compound	space group	theory	result
AgF4Sr	I4/mcm	r²SCAN	avg. Bader charge (Ag) 1.26 e; avg. Bader charge (Sr) 1.73 e; avg. Bader charge (F) -0.75 e
F8GdLiU	I-4	r2SCAN+U	avg. Bader charge (Li) 0.92 e; avg. Bader charge (Gd) 2.36 e; avg. Bader charge (U) 2.92 e; avg. Bader charge (F) -0.78 e
Na4NpSc3Se8	R-3m	r²SCAN	avg. Bader charge (Na) 0.86 e; avg. Bader charge (Sc) 1.82 e; avg. Bader charge (Np) 1.78 e; avg. Bader charge (Se) -1.34 e
MnCl2	P-3m1	r2SCAN+U+rVV10	avg. Bader charge (Mn) 1.45 e; avg. Bader charge (Cl) -0.73 e
NbO5V	Pnma	r²SCAN	avg. Bader charge (Nb) 2.97 e; avg. Bader charge (V) 2.32 e; avg. Bader charge (O) -1.06 e
C3Cr4Ga3Mn2	C2/c	r²SCAN	avg. Bader charge (Cr) 1.00 e; avg. Bader charge (Mn) 0.82 e; avg. Bader charge (Ga) -0.36 e; avg. Bader charge (C) -1.51 e
CaAg2Zn	Cmcm	r²SCAN	avg. Bader charge (Ca) 1.42 e; avg. Bader charge (Ag) -0.63 e; avg. Bader charge (Zn) -0.16 e
C10H13CuN3O6	P-1	r2SCAN+rVV10	avg. Bader charge (N) -1.01 e; avg. Bader charge (H) 0.24 e; avg. Bader charge (Cu) 1.16 e; avg. Bader charge (C) 0.58 e; avg. Bader charge (O) -1.17 e